Task: estimate the CCSD(T) at the basis limit result for the formation of H3Ge–GeH2–OH from GeH2 and H3Ge–OH by insertion.
Answer: entrance-channel well depth 63.28 kJ mol⁻¹, E(TS) − E(separated reactants) for insertion -3.80 kJ mol⁻¹ and ΔrE -174.92 kJ mol⁻¹

Q: What does PET-MAD (a learned potential) give for O adsorbed on monolayer Al on V/Re(0001) under -2.5% strain?
A: The O adsorption energy at 1/4 ML coverage is -5.53 eV, the adsorption energy of oxygen on increasing the coverage from 1/4 to 1/2 ML is -5.14 eV, the differential O adsorption energy from 1/2 to 1 ML is -5.66 eV and the frequency of the oxygen vibration normal to the surface at 1/4 ML coverage is 423 cm-1.

Task: estimate the a tunnelling model on r2SCAN (VASP, relaxed, force limit: 0.01) result for As for Si in plane 1 (site 4, with 3 Ti and 3 Si as neighbours) at a contact of amorphous Ti0.50Si0.50 on Si, wide sample 1.
Answer: log10(contact resistivity in ohm-cm²) -9.37

Task: estimate the kinetic Monte Carlo on the mean of r2SCAN and BEEF-vdW result for oxygen on Os(0001), after 1000 L of O2 at 250 K.
Answer: O adatom coverage 0.69 ML

Task: estimate the PET-MAD (a learned potential) result for a Σ17(334) grain boundary in W with Cl in hole 1 and Cl in hole 3.
Answer: grain boundary segregation energy per defect -2.84 eV, GB energy -0.777 J m-2 and GB expansion eGB 1.06 Å

Task: estimate the DFT (r2SCAN) result for a Σ = 17 (410) boundary in copper.
Answer: GB energy 0.98 J m-2, GB expansion eGB 0.291 Å and area-specific resistance 0.1257 fΩ m²

Task: estimate the r2SCAN (our DFT code, on a learned potential's structure, mesh ang: 32) result for the Cu Σ11(113) grain boundary with O at interstitial sites 1 and 2 (2-fold supercell).
Answer: grain boundary segregation energy per defect -0.774 eV and GB energy -0.811 J m-2

Task: estimate the PET-MAD (a learned potential) result for O adsorbed on monolayer Nb on Ir/Pt(111).
Answer: O adsorption energy at 1/4 ML coverage -6.02 eV, adsorption energy of oxygen on increasing the coverage from 1/4 to 1/2 ML -5.54 eV, differential O adsorption energy from 1/2 to 1 ML -4.87 eV and frequency of the oxygen vibration normal to the surface at 1/4 ML coverage 527 cm-1